| Formula | Case | Theory | Remark | Result |
|---|---|---|---|---|
| the reaction Si3H8* → SiH3SiH2SiH2* + H* on Si-terminated TaSi2(10-12) precovered with 3.9 N(CH3)2 per nm² | 1.53 nm² cell | optB88-vdW//rev-vdW-DF2 | the same calculation in rev-vdW-DF2 missed its lab check on clean surfaces' barriers; the surface itself rearranges; the layer rearranges into a higher form than its reference, and a lower one may exist; an adsorbed state may be short-lived | reverse barrier height, E$_b$,rev, from products at infinite separation on the surface 0.90 eV |
| reaction Si2H6* → 2 SiH3* on Ni-terminated δ-Ni2Si(100) (axes b < a < c) precovered with 2.9 CH2CHCH2 per nm² | surface cell area 1.05 nm² | optB88-vdW//rev-vdW-DF2 | the same calculation in rev-vdW-DF2 missed its lab check on clean surfaces' barriers; the layer rearranges into a higher form than its reference, and a lower one may exist; only an estimate, as no saddle converged | reverse barrier height, E$_b$,rev, from products at infinite separation on the surface 1.38 eV; saddle-point energy with respect to the gaseous reactant -0.78 eV |
| Si$_3$H$_8$* → SiH$_3$SiHSiH$_3$* + H* over Si-terminated tetragonal WSi$_2$(112) in the presence of 4.8 CH$_3$ per nm² | surface cell area 1.24 nm² | RPBE//rev-vdW-DF2 | the layer rearranges into a higher form than its reference, and a lower one may exist; the barrier may be too high, as the path starts above the reactants' lowest state; the surface itself rearranges | reverse barrier height, E$_b$,rev, from products at infinite separation on the surface 1.26 eV |
| bond scission step SiH$_2$I$_2$* → SiHI$_2$* + H* on the Co/Si-terminated (100) facet of CoSi decorated with Co adatoms at 20.5 nm⁻² | surface cell area 1.17 nm² | RPBE//rev-vdW-DF2 | an adsorbed state may be short-lived; the saddle is mainly another motion than the bond's breaking; further bonds break past the saddle | reverse barrier height, E$_b$,rev, from products at infinite separation on the surface 1.87 eV |
| reaction SiH$_2$I$_2$* → SiH$_2$I* + I* on Si-terminated Mo$_3$Si(110) precovered with 3.0 CO per nm² | surface cell area 1.35 nm² | r²SCAN+rVV10//rev-vdW-DF2 | the same calculation in rev-vdW-DF2 missed its lab check on clean surfaces' barriers; an adsorbed state may be short-lived | reverse barrier height, E$_b$,rev, from products at infinite separation on the surface 0.53 eV |
| transfer of H from adsorbed Rh(Me-amd)(CO)$_2$ to the surface, giving Rh(CH$_3$NC(CH$_3$)NCH$_2$)(CO)$_2$* and H*, on Rh(111) carrying 23.5 B per nm² | 1.57 nm² cell, Me-amd: N,N'-dimethylacetamidinate | r²SCAN+rVV10//rev-vdW-DF2 | the same calculation in rev-vdW-DF2 missed its lab check on clean surfaces' barriers; the surface itself rearranges; the layer rearranges into a lower form than its reference; an adsorbed state may be short-lived; the layer has a lower arrangement that the search missed; the search may have missed a lower arrangement of the layer; the slab's lower magnetic state isn't used | reverse barrier height, E$_b$,rev, from products at infinite separation on the surface 1.66 eV |
| HCHO* dissociation into HCO* + H* on the Ru(0001) surface at an acac coverage of 2.5 nm⁻² | 1.59 nm² cell, acac: acetylacetonate | RPBE//rev-vdW-DF2 | an adsorbed state may be short-lived | reverse barrier height, E$_b$,rev, from products at infinite separation on the surface 1.07 eV |
| elementary step H$_2$* → 2H* on Mo(321) with an I precoverage of 6.3 × 10¹⁴ atoms/cm² | surface cell area 1.11 nm² | rev-vdW-DF2 | this method missed its lab check on clean surfaces' barriers; getting through the layer probably has a higher barrier; the saddle is mainly another motion than the bond's breaking | reverse barrier height, E$_b$,rev, from products at infinite separation on the surface 1.20 eV; saddle-point energy with respect to the gaseous reactant 0.00 eV |
| SiHI$_2$* dissociation to SiHI* + I* on the Ru/Si termination of CsCl-type RuSi(110), Si-precovered at 14.4 nm⁻² | surface cell area 0.97 nm² | optB88-vdW//rev-vdW-DF2 | the same calculation in rev-vdW-DF2 missed its lab check on clean surfaces' barriers; the surface itself rearranges | reverse barrier height, E$_b$,rev, from products at infinite separation on the surface 0.65 eV |
| dissociation of adsorbed Si$_3$H$_8$ into adsorbed SiH$_3$SiHSiH$_3$ and H on the I-covered, Si-terminated NbSi$_2$(10$\bar{1}$2) surface (5.2 I nm⁻²) | surface cell area 1.53 nm² | RPBE//rev-vdW-DF2 | the surface itself rearranges; the layer rearranges into a higher form than its reference, and a lower one may exist | reverse barrier height, E$_b$,rev, from products at infinite separation on the surface 0.89 eV |
| the reaction Al(CH3)3* → Al(CH3)2* + CH3* on Al/Ni-terminated NiAl(110) precovered with 3.7 (Cp) per nm² | 1.64 nm² cell | rev-vdW-DF2 | this method missed its lab check on clean surfaces' barriers; an adsorbed state may be short-lived; the barrier may be too high, as the path starts above the reactants' lowest state; the saddle has no imaginary mode on a rigid slab; the saddle is mainly another motion than the bond's breaking | reverse barrier height, E$_b$,rev, from products at infinite separation on the surface 0.93 eV |
| the reaction SiHCl3* → SiHCl2* + Cl* on Ni/Si-terminated NiSi(111) precovered with 1.9 (EtCp) per nm² | 1.54 nm² cell | RPBE//rev-vdW-DF2 | the layer rearranges into a higher form than its reference, and a lower one may exist | reverse barrier height, E$_b$,rev, from products at infinite separation on the surface 2.77 eV; saddle-point energy with respect to the gaseous reactant 1.70 eV |